LDA gives the (100) monoclinic Au2Pd6Pt surface (C2/m) (film thickness 8.3 Å) an electronic DOS in a window of about ±0.2 eV centered on the Fermi energy of 1.733 states/eV per atom. TM gives the V_Bi^× defect in half-Heusler yttrium palladium bismuthide (24-atom supercell, referenced to the pure elements) a defect formation enthalpy ΔH_f of 4.01 eV.